* Os (osmium) (space group P6_3/mmc, #194), solute Ga atoms: RPBE on r2SCAN geometries (remark: the same calculation in r2SCAN missed its lab check on differences between solutes) equilibrium activation energy for diffusion by the vacancy mechanism, relative to its most stable site 5.45 eV
* Hf (hafnium) (space group P6_3/mmc, #194), solute Mg atoms: optB86b-vdW on r2SCAN geometries (remark: the same calculation in r2SCAN missed its lab check on differences between solutes) equilibrium activation energy for diffusion by the vacancy mechanism, relative to its most stable site 3.20 eV